freestanding (-111)-oriented monoclinic ZrO₂ (P21/c) thin film with a thickness of 5 cation layers, 4 O_ads (peroxide)/44 Å² on each face by r2SCAN+rVV10 (remark: not checked against measurements) -> mean bond length of O bound to 3 cations (at the surface) 2.08 Å, mean Bader charge of O bound to 3 cations (at the surface) -1.29 e, mean bond length of O bound to 4 cations (at the surface) 2.22 Å, mean Bader charge of O bound to 4 cations (at the surface) -1.35 e, mean bond length of peroxide O bound to 1 cation (at the surface) 2.01 Å, mean Bader charge of peroxide O bound to 1 cation (at the surface) -0.50 e